Simulation summary

Q: What does r²SCAN give for MgCo₄Sn₆ [I4̄2m]?
A: The CIE L* is 75, the CIE a* is 0.00, the colour coordinate b* is 0.00 and the chroma C* is 0.00.

Task: estimate the r2SCAN+rVV10 result for C₃H₃O₃F₄ [C2/c].
Answer: CBM effective mass 4.80 mₑ

Q: What does r²SCAN give for ErBiGeO₅ [Pbca]?
A: The CBM effective mass is 0.55 mₑ.

Task: estimate the r²SCAN result for Ba₆RhAgAu [P3̄1c].
Answer: Drude plasma energy ħΩ_p 2.04 eV, root mean square (RMS) electron velocity on the Fermi surface 3.53 ×10⁵ m/s, figure of merit ρ_0λ 44.0 ×10⁻¹⁶ Ω m², ω_p,min 2.02 eV, maximum plasma frequency 2.10 eV and ρ_0λ along the best axis 39.9 ×10⁻¹⁶ Ω m²

Task: estimate the r²SCAN result for Co₅IrPt₆ [Immm].
Answer: volume 13.7 Å³/atom

Task: estimate the r2SCAN+U result for MnAl₆Si₄O₁₉ [P2₁/m].
Answer: electron effective mass for density of states calculations 14 mₑ, N_c at 300 K 1.2e+21 cm⁻³, energy separation to the next conduction band of the same spin 0.15 eV, effective mass of a hole (m*_h) 32 mₑ, DOS effective mass m*_DOS (holes) 22 mₑ and valence-band effective DOS at 300 K 2.5e+21 cm⁻³

Q: What does r2SCAN+rVV10 give for Ba₂YGaTe₅ [Cmc2₁]?
A: The number of 5s electrons per tellurium atom in filled states is 1.8, the DOS-weighted average of E − E_VBM over occupied Te 5s states is -10.27 eV, the number of 5p electrons per tellurium atom in filled states is 4.8 and the DOS-weighted average of E − E_VBM over occupied Te 5p states is -1.75 eV.

Q: What does r²SCAN give for SmMg₂Cu₉ [P6₃/mmc]?
A: The R(450 nm) is 60 %, the R(550 nm) is 64 %, the R(633 nm) is 76 % and the R(650 nm) is 78 %.

Task: estimate the r2SCAN+rVV10 result for C₈H₂I₃NO₄Pb [P3₁].
Answer: rigidity modulus 11.6 GPa, tensile modulus 30.1 GPa, Poisson's ratio σ 0.30, theoretical density 4.17 g cm⁻³, K 22.8 GPa and A_U 1.7

Q: What does r²SCAN give for PbMgCd2F8 [P2/m]?
A: The number of 2p electrons per fluorine atom in filled states is 5.8 and the DOS-weighted average of E − E_VBM over occupied F 2p states is -2.89 eV.

Task: estimate the r²SCAN result for CsNa₃P₄O₁₂·4H₂O [Imm2].
Answer: bulk modulus 30 GPa

Q: What does HSE06 give for K₂InGaO₄ [I4̄]?
A: The calculated E_g (direct) is 3.83 eV and the calculated band gap in the presence of spin-orbit coupling is 3.83 eV.

Task: estimate the r²SCAN result for Au₂Zn [Immm].
Answer: average Bader volume per Au atom 18.9 Å3 and average Bader volume per Zn atom 11.0 Å3

Task: estimate the r2SCAN+rVV10 result for ThTl₂Po₃ [C2/m].
Answer: number of 6d electrons per thorium atom in filled states 2.4, DOS-weighted average of E − E_VBM over occupied Th 6d states -2.41 eV, number of 5f electrons per thorium atom in filled states 0.5, DOS-weighted average of E − E_VBM over occupied Th 5f states -1.14 eV, number of 6s electrons per thallium atom in filled states 1.9 and DOS-weighted average of E − E_VBM over occupied Tl 6s states -5.02 eV

Q: What does r²SCAN give for Tb₆Ni₂Sn [Immm]?
A: The distance between nearest nickel atoms is 2.51 Å, the shortest Tb–Ni distance is 2.70 Å and the shortest Tb–Sn distance is 3.07 Å.

Q: What does r2SCAN+U shifted to the HSE06 gap give for NiAsO4·H2O [C2/c]?
A: The RI (long-wavelength limit) is 2.06, the optical permittivity ε_opt is 4.23, the refractive index at a wavelength of 589 nm is 2.22, the birefringence Δn at long wavelengths is 0.330, the double refraction for 589 nm light is 0.455 and the direct absorption onset at α = 1 μm⁻¹ is 2.69 eV.